First-principles data

polar o-phase (Pca21) ZrO₂ containing uncompensated O vacancies at a site concentration of 1.56%, (111) film at +2% biaxial strain, Zr32O63 cell, lowest unconstrained path found for polarization reversal in 32 formula units / HSE06 on r2SCAN+rVV10 geometries (remark: the saddle is unconfirmed) / theoretical energy gap (at the transition state) 2.35 eV
AlN, layered hexagonal, buckling suppressed by constraint, cation-site dopants Ca (8.33%) and Sn (8.33%), relaxed lattice parameters and positions (zero stress), one Al₄₀Ca₄Sn₄N₄₈ SQS, no configurational averaging / DFT (PBEsol) (remark: the same calculation in HSE06 missed its lab check) / theoretical energy gap (counting any defect levels) 1.91 eV
Hf₀.₅Zr₀.₅O₂ (polar orthorhombic Pca2₁) doped with Ba on 3.12% of the cation sublattice and charge-balanced by vacancies on 1.56% of O sites, (111) film, -2% biaxial strain, Zr₁₆Hf₁₅BaO₆₃ SQS cell, homogeneous polarization switching via Pbcm with O crossing the cation planes / HSE06 on r2SCAN+rVV10 geometries / theoretical energy gap (at the transition state) 5.18 eV
AbC AcB-stacked HfSSe on HfS₂, with HfSSe ordered S-Hf-Se from the bottom, atomic planes listed from the bottom, A/B/C for anions, layers strained to share one in-plane unit cell / rev-vdW-DF2 with spin-orbit coupling (remark: not checked against measurements) / theoretical energy gap 0.41 eV
antipolar orthorhombic (Pbca) HfO2 with La on 6.25% of the cation sites and compensating vacancies on 1.56% of the O sites, clamped to the polar phase's (001) plane at +2% biaxial strain, in its own lowest orientation, one quasi-random Hf30La2O63 cell / DFT-LDA (remark: not checked against measurements) / theoretical energy gap (counting any defect levels) 3.64 eV
HfO₂ (polar orthorhombic Pca2₁) doped with Ca on 6.25% of the cation sublattice and charge-balanced by vacancies on 3.12% of O sites, (111) epitaxial film, biaxial strain of -2%, alloy modelled by one Hf₃₀Ca₂O₆₂ SQS, spatially uniform switching where the spacer layers turn polar and the polar layers turn into spacers / HSE06 on r2SCAN+rVV10 geometries / theoretical energy gap (at the transition state) 5.30 eV
Ce-doped t-ZrO₂ (P42/nmc, 6.25% Ce on cation sites), film constrained in plane to the (001) net of the polar phase, biaxially strained by +2%, own lowest-energy orientation, alloy modeled by one Zr₃₀Ce₂O₆₄ SQS / HSE06 on r2SCAN+rVV10 geometries (remark: not checked against measurements; the tetragonal cell is distorted, and is tetragonal only on average) / theoretical energy gap (counting any defect levels) 4.17 eV
ZnO, layered hexagonal, buckling suppressed by constraint, cation-site dopants Na (4.17%) and Al (4.17%), relaxed lattice parameters and positions (zero stress), one Zn₄₄Na₂Al₂O₄₈ SQS, no configurational averaging / HSE06 on r2SCAN+rVV10 geometries (remark: this method missed its lab check) / theoretical energy gap (counting any defect levels) 2.67 eV
polar Pca2₁ phase of HfO₂ with 12.5 cat.% Ce, (111) epitaxial film, biaxial strain of 0%, alloy modelled by one Hf₂₈Ce₄O₆₄ SQS, spatially uniform switching where the spacer layers turn polar and the polar layers turn into spacers / HSE06 on r2SCAN+rVV10 geometries (remark: another path to the same state is lower) / theoretical energy gap (at the transition state) 4.01 eV
monoclinic P21/c HfO₂ with 6.25% La substitution on the cation sublattice and, on the O sublattice, 1.56% charge-compensating plus 1.56% uncompensated vacancies, relaxed lattice parameters and positions (zero stress), one Hf₃₀La₂O₆₂ SQS, no configurational averaging / r2SCAN+rVV10 (remark: not checked against measurements) / theoretical energy gap (counting any defect levels) 0.71 eV
a bilayer of α-In2Se3-type In2S3 (fourfold side down) on α-In2Se3-type In2S3 (fourfold side up) in AcBbA BcCaB stacking, at -4% biaxial strain, sites lettered from the bottom, anions in capitals / optB86b-vdW (remark: not checked against measurements; a layer's own planes slip at some shifts, so it may keep its form only by symmetry) / theoretical energy gap 0.90 eV
ZrO₂, tetragonal, S.G. P42/nmc, cation sites 6.25% Y and 6.25% V, relaxed lattice parameters and positions (zero stress), one Zr₂₈Y₂V₂O₆₄ SQS, no configurational averaging / HSE06 hybrid DFT (remark: not checked against measurements; the tetragonal cell is distorted, and is tetragonal only on average) / theoretical energy gap (counting any defect levels) 4.27 eV
bilayer of GaSe-type GaInSe2 (Se-Ga-In-Se from the bottom) on ZrSe2 in AbC BaaB stacking, atomic planes listed from the bottom, A/B/C for anions, layers strained to share one in-plane unit cell / r2SCAN+rVV10 (remark: not checked against measurements) / theoretical energy gap 0.80 eV
layered hexagonal (held flat) AlN with Ca on 8.33% of the cation sites and Ti on 8.33% of the cation sites, clamped to the wurtzite phase's (0001) plane at 0% biaxial strain, one quasi-random Al40Ca4Ti4N48 cell / HSE06 on r2SCAN+rVV10 geometries (remark: this method missed its lab check) / theoretical energy gap (counting any defect levels) 2.15 eV
magnesium and tantalum co-doped ZrO₂, antipolar orthorhombic phase (Pbca), at 3.12% and 6.25% of cation sites, respectively, relaxed lattice parameters and positions (zero stress), one Zr₂₉Ta₂MgO₆₄ SQS, no configurational averaging / r2SCAN meta-GGA (remark: not checked against measurements) / theoretical energy gap (counting any defect levels) 4.06 eV
ZrO₂ (polar orthorhombic Pca2₁) doped with Tb on 18.8% of the cation sublattice and charge-balanced by vacancies on 4.69% of O sites, relaxed lattice parameters and positions (zero stress), one Zr₂₆Tb₆O₆₁ SQS, no configurational averaging / HSE06 hybrid DFT (remark: not checked against measurements; the polar phase is strongly distorted; a more distorted form of the stress-free polar phase is lower; 4f levels left out) / theoretical energy gap (counting any defect levels) 5.02 eV
calcium and tungsten co-doped ZrO₂, antipolar orthorhombic phase (Pbca), at 3.12% and 3.12% of cation sites, respectively, relaxed lattice parameters and positions (zero stress), one Zr₃₀CaWO₆₄ SQS, no configurational averaging / HSE06 on r2SCAN+rVV10 geometries (remark: not checked against measurements) / theoretical energy gap (counting any defect levels) 4.00 eV
polar orthorhombic (Pca21) Hf0.5Zr0.5O2 with S on 1.56% of the anion sites, stress-free, one quasi-random Hf16Zr16O63S cell / HSE06 hybrid DFT (remark: not checked against measurements) / theoretical energy gap (counting any defect levels) 4.71 eV
polar orthorhombic (Pca21) Hf0.5Zr0.5O2 with Al on 6.25% of the cation sites, Ti on 3.12% of the cation sites and compensating vacancies on 1.56% of the O sites, stress-free, one quasi-random Zr15Hf14Al2TiO63 cell, lowest unconstrained path found for polarization reversal in 32 formula units / HSE06 on r2SCAN+rVV10 geometries / theoretical energy gap (at the transition state) 4.92 eV
aluminum and tungsten co-doped HfO₂, antipolar orthorhombic phase (Pbca), at 12.5% and 6.25% of cation sites, respectively, relaxed lattice parameters and positions (zero stress), one Hf₂₆Al₄W₂O₆₄ SQS, no configurational averaging / HSE06 on r2SCAN+rVV10 geometries (remark: not checked against measurements) / theoretical energy gap (counting any defect levels) 3.71 eV
beryllium-doped Zn₀.₆₇Mg₀.₃₃O, hexagonal BN-like polymorph with planarity enforced, 4.17% cation-site doping, relaxed lattice parameters and positions (zero stress), one Zn₃₀Mg₁₆Be₂O₄₈ SQS, no configurational averaging / HSE06 on r2SCAN+rVV10 geometries (remark: this method missed its lab check) / theoretical energy gap (counting any defect levels) 3.29 eV
antipolar orthorhombic (Pbca) HfO2 with Y on 12.5% of the cation sites and compensating vacancies on 3.12% of the O sites, with the dopants filling adjacent cation planes in turn, normal to the polar phase's c axis, stress-free, Hf28Y4O62 cell / DFT (PBEsol) (remark: not checked against measurements) / theoretical energy gap (counting any defect levels) 3.96 eV
bilayer of α-In2Se3-type In2Te3 (fourfold side down) in AbBcA BaAcB stacking, site order: bottom to top, uppercase = anion / HSE06 on r2SCAN+rVV10 geometries (remark: not checked against measurements; a layer's own planes slip at some shifts, so it may keep its form only by symmetry) / theoretical energy gap 0.37 eV
antipolar orthorhombic (Pbca) Hf₀.₅Zr₀.₅O₂ doped with 12.5 cat.% Y, charge-compensated by oxygen vacancies on 3.12% of the O sites, film constrained in plane to the (111) net of the polar phase, biaxially strained by +2%, own lowest-energy orientation, alloy modeled by one Hf₁₄Zr₁₄Y₄O₆₂ SQS / DFT-LDA (remark: not checked against measurements) / theoretical energy gap (counting any defect levels) 3.74 eV